{"compound": "alpha-Zn₃BPO₇", "method": "DD-RSH-CAM", "calculated maximum gap around the Fermi energy [eV]": 7.636, "calculated electronic gap between occupied and empty levels [eV]": 7.636}